DFT results

Calculations on rock-salt titanium mononitride with RPBE+SOC yield an elastic constant C44 of 159.7 GPa, a Poisson's ratio (Hill average) of 0.224, a longitudinal speed of sound in a polycrystal of 9.735 km/s, a transverse speed of sound in a polycrystal of 5.803 km/s and an elastic Debye temperature of 894.9 K. When it is measured, the C44 is 163 GPa (cubic), the Poisson's ratio is 0.25, the longitudinal speed of sound is 9.4 km/s (Brillouin scattering), the transverse speed of sound is 5.72 km/s (Brillouin scattering) and the Debye temperature is 636 K (rock-salt (B1)).